Calculated properties

We ran DFT (r2SCAN) on the (101) surface of TiAl3 (I4/mmm) (D022 structure, 17.4 Å slab, with a stepped cut in a cell of 5.06 × 7.40 Å at 73°) (remark: r2SCAN probably overstates the clean faces' magnetism) and found that its work function is 4.38 eV.

We ran DFT (r2SCAN) on cleavage fracture on a (111) plane decorated with Y_Rh substitutional defects in cubic rhodium (Fm-3m) (Y at the cleaved surface after relaxation, Y areal density 4.0 nm⁻², i.e. 1 per 4 in-plane primitive cells, uncharged cell, interlayer spacing 2.19 Å at the cut) (remark: r2SCAN probably overstates the clean faces' magnetism) and found that its work function (of the face with Y) is 3.41 eV.